We ran r²SCAN on La2MgPt3Al4 (space group P-4m2) and found that its ħω_p (intraband, unscreened) is 4.00 eV, its smallest principal value of unscreened ħω_p is 2.26 eV, its ħω of the lowest plasmon is 14.04 eV, its plasmonic figure of merit −ε′/ε″ at 633 nm is 0.39, its absorptance averaged over the solar spectrum in the opaque limit is 38 % and its VLT (10 nm film) is 33 %. We ran r²SCAN on Hf₂ZrAlN (space group Cmcm, no. 63) and found that its ħω_p (intraband, unscreened) is 3.93 eV, its smallest principal value of unscreened ħω_p is 1.89 eV, its ħω of the lowest plasmon is 17.26 eV, its absorptance averaged over the solar spectrum in the opaque limit is 48 %, its VLT (10 nm film) is 26 % and its width of the photon-energy range with hyperbolic dispersion is 0.00 eV.